Simulation summary

## LiGa₂SbTe₂(101) surface [I4̄m2, tetragonal]
r²SCAN+rVV10 results
remark: may be polar
γ_surf: 0.57 J m-2